DFT results

cubic PdIn2 (space group #225)
functional: r2SCAN meta-GGA
crystal density: 8.53 g/cm^3
energy relative to competing phases: 8 meV atom⁻¹
energy of cohesion: 3.44 eV per atom
DOS(EF): 0.37 per eV per atom

rhombohedral RbBiRh2O6 (space group #148)
functional: DFT (PBEsol)
crystal density: 5.70 g/cm^3